Within DFT (r2SCAN), Cu2ScY2 (space group P4/mbm) is found to have a zz component of the Cu electric-field-gradient tensor in its principal axis system of 4.35 ×10²¹ V/m², an asymmetry parameter of the electric field gradient at Cu of 0.41, a Cu quadrupolar coupling magnitude of 23.1 MHz and a highest nuclear quadrupole resonance frequency of copper of 11.9 MHz.

CeFrS2 (space group P63/mmc) was studied in r2SCAN+rVV10, where its unsigned on-site spin magnetic moment (Ce, w/ SOC) equals 0.98 μ_B and its total m_s (with SOC) equals 0.99 μB per formula unit.